- Mg3Zn3Se4O2 in R32: DFT-r2SCAN (remark: doubtful: the cell and its end members may not have kept one structure) energy of mixing from MgZnO2 and MgZnSe2 in the P-6m2 structure 329.1 meV/atom